rev-vdW-DF2 predicts that Mo2S3Se in Pm has an energy of formation of -0.80 eV/atom.
HSE06 predicts that GaAl3P3Sb in Cm (-3% uniaxial strain along [010]) has a lowest optical phonon at the zone centre (negative if imaginary) of 63.10 cm⁻¹.
r2SCAN+SOC gives Ta5Au in Cmmm a volume of 17.7 Å³/atom.
vdW-DF3-opt2 gives Li5Pt in P-62m a lowest optical phonon at the zone centre (negative if imaginary) of 131.2 cm⁻¹.
PET-OMat-S (machine-learned potential) predicts that Fe2NiB2 in P2/m has a volume of 8.7 Å³/atom.
PET-OMat-S (machine-learned potential) gives Fe3SnAl2 in P4/mmm a shear modulus (Hill average) of 79.56 GPa, a Young's modulus (Hill average) of 204.1 GPa, an elastic constant C11 of 233.9 GPa, an elastic constant C12 of 107.8 GPa, an elastic constant C13 of 122.7 GPa and an elastic constant C33 of 233.6 GPa.
PBEsol gives scheelite-type YVO4 an energy of formation of -3.10 eV/atom.
HSE06 predicts that InB4P3As2 in R3m (at 1.5 GPa) has a volume of 14.7 Å³/atom.